c-In2O3, Co_In defect, charge -1, spin 3/2, on the In site with 6 O at a mean 2.19 Å, about C2 symmetry, nucleus: In with 6 O at 2.11 to 2.25 Å, 3.83 Å from the atom with the most spin, mean of 2 alike by r2SCAN on HSE06 geometries -> quadrupole coupling eQVzz/h of ¹¹⁵In 126 MHz, net spin on the atom (in its Voronoi cell) 0.002 electrons